Simulation summary

diffusion of the interstitial H along the Σ5 (310)[001] symmetric tilt grain boundary in L12 Al3Sc was studied in DFT (r2SCAN) (remark: not checked against measurements), where its defect segregation energy, E$_{seg}$, from the Al$_3$Sc bulk to the boundary (negative for attraction) equals -0.74 eV.